Simulation summary

monoclinic Sn₄CuAgNi₂ (P2/m, No. 10) / GGA-PBEsol / average Ag-site bond length (8 nearest neighbors): 2.746 Å